Simulation summary

The complex formed by a Be interstitial defect and Li on the Ga site in wurtzite GaN (charge +1, spin 1/2, about Cs symmetry, nucleus: Ga with 4 N at 1.94 to 1.95 Å, 3.49 Å from the atom with the most spin) was studied in DFT-HSE06, where its ⁶⁹Ga quadrupolar coupling constant C_Q equals -2.38 MHz, its η_EFG equals 0.62, its site spin magnetisation (Voronoi-cell integration) equals -0.002 electrons, its atomic s spin population ρ_s (PAW sphere) equals -0.001 electrons, its PAW-sphere p spin population of the atom equals -0.001 electrons and its N_d↑ − N_d↓ in the atom's PAW sphere equals 0.001 electrons.